Calculations on Ni(111) on Mg-ended KMgF3(001) (cubic perovskite structure) with r2SCAN+rVV10 (remark: this method failed a lab check: a work of adhesion's change between two substrates) yield an interfacial work of separation of 0.57 J/m2, a min(W$_{sep}$, 2γ_metal) of 0.57 J/m2 and an angle of contact of 140 °. With r2SCAN+rVV10, we obtain for a eulytine-type Bi$_{4}$Ge$_{3}$O$_{12}$ (100)/cubic LiCl (100) stack an interfacial work of separation of 0.42 J/m2, a shortest nearest-neighbour distance across the interface of 1.84 Å and a potential step due to the interface dipole of 0.11 eV. Calculations on a cubic BaF$_{2}$ (110)/rutile-type IrO$_{2}$ (100) stack with r2SCAN+rVV10 (remark: an idealized interface; this method failed its lab check) yield an inverse interfacial capacitance density including ionic relaxation of 0.2 m²/F and an added EOT (electronic + ionic response) of 0.1 Å. With r2SCAN+rVV10, we obtain for a rhombohedral BaTiO$_{3}$ (11-20)/tetragonal CuInS$_{2}$ (110) stack an interfacial work of separation of 1.21 J/m2, a shortest nearest-neighbour distance across the interface of 2.24 Å and a potential step due to the interface dipole of -1.12 eV. Calculations on ScIr2 on c-BN(110) with r²SCAN yield an interfacial energy of 3.61 J/m2. With r2SCAN with HSE06 band edges, we obtain for the Au$_{3}$Cu/GaN (0001) contact (remark: this method failed its lab check) an n-type barrier height of 0.92 eV and a p-type barrier height of 2.23 eV. With r2SCAN+rVV10 with HSE06 band edges, we obtain for tetragonal Ba$_{2}$ZnN$_{2}$ (101) on triclinic Fe$_{3}$Al$_{2}$Si$_{3}$ (001) a valence band offset ΔE$_{v}$ (positive if lower in Fe$_{3}$Al$_{2}$Si$_{3}$) of -1.20 eV and a conduction band offset ΔE$_{c}$ (positive if lower in Fe$_{3}$Al$_{2}$Si$_{3}$) of -1.02 eV. Calculations on a fluorite-type PtIn$_{2}$ (110)/pyrite CuS$_{2}$ (110) stack with r2SCAN+rVV10 yield an interfacial work of separation of 1.29 J/m2, a shortest nearest-neighbour distance across the interface of 2.37 Å and a contact potential difference Φ(PtIn$_{2}$) − Φ(CuS$_{2}$) of -1.05 eV.